Calculations on an AsTa$_2$(100) slab (Pnnm) (half a layer of As termination above TaAs) with DFT (r2SCAN) yield a surface energy σ of 1.5 J m-2.